Simulation summary

rhombohedral K4BeSb2 (space group R-3m) by r2SCAN -> electronic dielectric constant 4.39
tetragonal CaSnTe2 (space group P4/mmm) by r2SCAN+rVV10 -> density ρ 5.37 g/cm³, decomposition energy ΔE_d (compound minus competing phases) 14 meV atom⁻¹, E_coh 3.76 eV/atom
monoclinic ordered In0.25Ga0.75Se (space group Pm) by r2SCAN+rVV10 -> electron effective mass m* 0.15 m_e
CsRb(N3)2 (space group P4/mbm) by r2SCAN -> V/N 20 Å³ per atom